Simulation summary

Calculations on an O atom (bonded to C, and to Rh of the surface) of intact adsorbed acetic acid on clean Rh(111) surface (adsorbate coverage of 1.01 per nm²) with r2SCAN+rVV10 yield a d(O–C) of 1.24 Å, an O–Rh bond length to the surface of 2.12 Å and a height above the topmost non-hydrogen atom of the adsorbate-free surface of 2.2 Å.